Simulation summary

Ga2AlB2P5 (R3m) was studied in PBEsol, where its atomic volume equals 16.6 Å^3/atom.
K3HCl2 (P-3m1) was studied in GAM (remark: without LO-TO splitting), where its highest phonon wavenumber at q = 0 (without LO–TO splitting) equals 600 cm⁻¹.
Within PBEsol, Rb4CdP2 (R-3m) is found to have a lowest q = 0 optical phonon frequency ν_opt (minus sign if imaginary) of 38.68 cm⁻¹.
HgCN2 (P21/c) (-1.5% (010) biaxial strain) was studied in rVV10, where its total energy per atom referenced to zero strain equals 1.502 meV atom⁻¹ and its ⟨σ∥⟩ (tension positive) equals -1.040 GPa.